| Formula | System | Functional | Bader charge on Ge in the ground state [e] | q_Bader(Ge) with the core hole (hole charge included) [e] |
|---|---|---|---|---|
| clean Ge(100)-p(2×2) surface with asymmetric dimers | surface Ge atom (bonded to 3 Ge, and to O of the adsorbate; 0.6 Å below the adsorbate-free surface's top heavy atom) beside intact adsorbed HCOOH, coverage 0.78 × 10¹⁴ cm⁻² | r2SCAN on r2SCAN+rVV10 geometries | 0.30 | 0.11 |